Q: What does r²SCAN give for an O atom (bonded to 3 In and 1 Ga; 3.69 Å from the defect) at an O vacancy (charge +2; the missing O was bonded to 3 In; nearest metals In at 2.6 Å, In at 2.6 Å, In at 2.7 Å, In at 3.1 Å and In at 3.5 Å) in amorphous In-Ga-Zn oxide (In:Ga:Zn = 3:1:1) (remark: such values missed their lab check; a learned potential made the glass)?
A: The ¹⁷O quadrupolar coupling constant C_Q is 3.03 MHz and the asymmetry parameter η of the electric field gradient tensor is 0.88.

Q: What does r2SCAN ΔSCF on r2SCAN+rVV10 geometries give for a Ti atom (bonded to 4 O, and to N of the surface) of intact adsorbed Ti(OiPr)4 on β-Si3N4(0001) with 6.0 NH2 and 6.0 NH per nm² (coverage 0.67 per nm²) (remark: its lab check passed, but had no case like this; its calibration, in a metal, may not carry over; less sure, as electrons probably drifted into a level that the hole pulls down; less sure for a transition metal in a compound)?
A: The Ti 2p3/2 binding energy (referenced to the vacuum level of the adsorbate-free surface, calibrated to one measured line) is 461.21 eV.

Q: What does r²SCAN give for an O atom (bonded to 2 In and 2 Zn; 2.99 Å from the defect) at an O vacancy (charge +2; the missing O was bonded to 2 In and 2 Zn; nearest metals Zn at 2.3 Å, In at 2.6 Å, Zn at 2.8 Å, In at 2.8 Å and Ga at 3.1 Å) in amorphous In-Ga-Zn oxide (In:Ga:Zn = 5:1:3) (remark: such values missed their lab check; a learned potential made the glass; includes a lasting rearrangement of the glass; the sign means little, as η is near 1)?
A: The ¹⁷O quadrupolar coupling constant C_Q is 2.02 MHz and the asymmetry parameter η of the electric field gradient tensor is 0.92.

Task: estimate the optB88-vdW//rev-vdW-DF2 result for CH2C(O)CHC(CH2)O adsorbed on Si-terminated PtSi(011) (axes b < a < c) (remark: the same calculation in rev-vdW-DF2 missed its lab check).
Answer: E_f [CH₄(g)/H₂O(g)/H₂(g) reference] 3.56 eV

Task: estimate the LAK ΔSCF on r2SCAN geometries result for the nearest metal to an H on metal at an O vacancy holding one H (charge +1) in InGaZnO₄ in the amorphous phase (remark: not checked against measurements; a learned potential made the glass; without the cell's charged background, about 0.2 eV higher per unit of positive charge; some sites include a lasting rearrangement of the glass).
Answer: Ga 2p XPS binding-energy shift from the element's average in the defect-free film (mean over 22 Ga-occupied sites) 0.13 eV, minimum Ga 2p core-level binding-energy shift over 22 Ga sites (relative to the Ga mean in the defect-free film) -0.31 eV, Ga 2p BE shift vs. the defect-free film's Ga mean (highest of 22 sites occupied by Ga) 0.56 eV, average Ga 2p BE shift for the 15 sites with 3 O and 1 H nearest neighbors (vs. the Ga mean in the defect-free film) 0.08 eV and average Ga 2p BE shift for the 7 sites with 4 O and 1 H nearest neighbors (vs. the Ga mean in the defect-free film) 0.24 eV

Task: estimate the r2SCAN + Boltzmann transport with a constant relaxation time result for CsCl-type GaIr (r2SCAN structure) (remark: this method missed its lab check on Hall coefficients for a constant mean free path; the mean Hall coefficient's sign depends on the scattering that is assumed).
Answer: ordinary RH (295 K, B → 0) 2.26 ×10⁻¹⁰ m³/C

Q: What does r2SCAN+rVV10 give for a C atom (bonded to H and 2 C, and to Ir of the surface; C-C 1.49 to 1.51 Å, C-surface Ir 2.08 Å; one of 2 alike) of intact adsorbed CoCp2 on bare (111)-oriented iridium surface (coverage 0.98 per nm²) (remark: partly dissociated, with a bond stretched by over 18%)?
A: The d(C–H) is 1.10 Å and the height z (z = 0 at the top heavy atom of the adsorbate-free surface) is 2.1 Å.

Q: What does scalar-relativistic MP2 give for an isolated Al⁰–Hg⁰ atom pair (lowest electronic state found, head-on collision, by centre-of-mass energy) (remark: not checked against measurements)?
A: The distance of closest approach r0 at E = 1 eV is 2.128 Å, the distance of closest approach r0 at E = 3 eV is 1.904 Å, the distance of closest approach r0 at E = 10 eV is 1.618 Å, the distance of closest approach r0 at E = 30 eV is 1.347 Å, the distance of closest approach r0 at E = 100 eV is 1.062 Å and the distance of closest approach r0 at E = 300 eV is 0.816 Å.

Q: What does r2SCAN+rVV10 give for a free-standing (0001) film of 4 cation layers cut from hexagonal (P-3m1) La2O3 (indexed on a 3.9 × 3.9 × 6.1 Å cell, in-plane lattice relaxed, with areas as cut, bare) (remark: the same calculation in HSE06 missed its lab check; the k-mesh can miss a band edge)?
A: The ionisation energy I from bulk Ev (mean of top and bottom faces) is 5.79 eV.

Task: estimate the r2SCAN+rVV10 result for Ti(NMe2)4 adsorbed on bare Ti(0001) (coverage 0.84 per nm², intact) (remark: the slab's magnetism is unchecked; the slab's magnetism is probably much exaggerated; at best metastable, as a reacted form is lower in r2SCAN+rVV10).
Answer: change in work function on adsorption (ΔΦ) -1.11 eV and adsorbate magnetic moment, Hirshfeld spin analysis, magnitude 1.44 μ_B

Task: estimate the r²SCAN result for a complex of an Al dopant on a Zr site and an Al dopant on a Zr site (Al_Zr–Al_Zr) in ZrHfO₄ [Pc] (polar orthorhombic phase, Hf and Zr in alternate (001) planes, charge -2, atom: Al with 6 O at 1.90 to 2.15 Å, part of the defect).
Answer: QTAIM atomic charge of Al in the ground state 2.52 e

Q: What does r2SCAN with a full core hole give for an O atom (neighbours Ga at 1.82 Å (which has 4 O), Zn at 1.97 Å (4 O), In at 2.08 Å (6 O)) in amorphous In-Ga-Zn oxide (In:Ga:Zn = 1:1:4) (defect-free, quenched sample 4, 1 eV broadening, energy scale calibrated to ZnO's measured peak) (remark: not checked against measurements; a learned potential made the glass)?
A: The X-ray absorption cross-section σ at O K-edge peak 1 of 4 is 0.96 Mb, the peak absorption cross section at the oxygen K edge (2nd peak out of 4) is 0.90 Mb, the O K-edge XANES intensity at the top of peak 3 of 4 (as a cross section) is 0.51 Mb and the absolute height of the 4th of 4 oxygen K-edge XAS peaks is 0.41 Mb.

Q: What does r2SCAN molecular dynamics give for the recoil ejection of Cl from the surface of Cl-terminated Ge(111) (one Cl per surface Ge atom) (kick along the outward normal to the Cl atom, which has 1 Cl-Ge bond to the surface and is outermost, 1.25 nm² cell at 0 K, one trajectory after a recoil of 3.943 eV)?
A: The instantaneous Ek of Cl in the surface-normal direction at 13.38 fs is 2.83 eV, the instantaneous Ek of Cl in the surface-normal direction at 25.88 fs is 1.82 eV, the instantaneous Ek of Cl in the surface-normal direction at 45.57 fs is 0.92 eV, the instantaneous Ek of Cl in the surface-normal direction at 71.47 fs is 0.54 eV and the instantaneous Ek of Cl in the surface-normal direction at 102.73 fs is 0.36 eV.

Q: What does RPBE-D3//r2SCAN+rVV10 give for AlCl3 adsorbed on diamond(100)-(2×1), with one H on each dimer atom (coverage 0.99 per nm², intact) (remark: not checked against measurements)?
A: The ΔE_ads relative to ½ Al₂Cl₆(g) is 0.14 eV.

Q: What does transition-state theory on rev-vdW-DF2//r2SCAN+rVV10 give for the reaction W(CO)6 → W(CO)5* + CO at a full inhibitor layer of aniline (bound by aniline + OH* → C6H6N* + H2O; 4.5 per nm²), less one molecule per cell, on amorphous Al2O3 with 7.2 OH per nm² (1.11 nm² cell, gas at 10 Pa) (remark: not checked against measurements; from a constrained structure, not a true saddle; one patch of a glass that a learned potential made; the slab has a lower form; with estimated vibrations)?
A: The log k (base 10, k in s⁻¹) for the surface reaction from the adsorbed state at 250 °C is -15.7.

Task: estimate the GGA-PBEsol result for tantalum-doped TiO₂ (anatase) with titanium vacancies (Ti sites per 12 f.u.: 4 substituted, 1 empty) (lowest arrangement found, stress-free, space group P1, the ideal anatase cell's axes a ≤ b) (remark: the same calculation in PBEsol on the r2SCAN+rVV10 structure missed its lab check).
Answer: high-frequency dielectric constant along a 6.03, relative permittivity at optical frequencies for E ∥ b 5.98 and optical-frequency dielectric constant for E ∥ c 5.55